| compound | system | theory | remark | ¹⁷O quadrupolar coupling constant C_Q [MHz] |
|---|---|---|---|---|
| low-density amorphous structure of InGaZnO4 at 5.53 grams per cubic centimetre | O atom (bonded to 2 In and 1 Ga at 1.84 to 2.16 Å), quenched structure 4, no defects | r2SCAN with semicore states | such values missed their lab check; a learned potential made the glass | 4.60 |